* one H2O molecule on free-standing monolayer h-BN with a six-atom hole (one ring) whose 6 rim atoms each carry one H: rev-vdW-DF2 on r²SCAN+rVV10 geometries (remark: r2SCAN+rVV10 missed its lab check on the few such cases measured; partly strain, at r2SCAN+rVV10's lattice constant) ΔE$_{TS}$ for permeation (vs. free gas) 0.71 eV, energy barrier E$_{b}$ for crossing the membrane from the physisorption well 0.92 eV
* unsupported single-layer h-BN containing one B monovacancy (V_B) with a single He atom on it: RPBE-D3(0) on r²SCAN+rVV10 geometries (remark: r2SCAN+rVV10 missed its lab check on the few such cases measured; partly strain, at r2SCAN+rVV10's lattice constant) ΔE$_{TS}$ for permeation (vs. free gas) 1.87 eV, energy barrier E$_{b}$ for crossing the membrane from the physisorption well 1.90 eV
* one H2 molecule on free-standing graphene with a 21.8° tilt boundary of pentagons and heptagons: r²SCAN+rVV10 (remark: r2SCAN+rVV10 missed its lab check on the few such cases measured) ΔE$_{TS}$ for permeation (vs. free gas) 7.49 eV, energy of the physisorbed state relative to the separated adsorbate and surface -0.048 eV, energy barrier E$_{b}$ for crossing the membrane from the physisorption well 7.54 eV
* one He atom on free-standing monolayer 1H-MoS2 with two neighbouring S vacancies in the upper face: HSE06-D3(BJ) on r²SCAN+rVV10 geometries (remark: r2SCAN+rVV10 missed its lab check on the few such cases measured; partly strain, at r2SCAN+rVV10's lattice constant) ΔE$_{TS}$ for permeation (vs. free gas) 4.89 eV, barrier to pass through the sheet from its physisorption well on the upper side 4.92 eV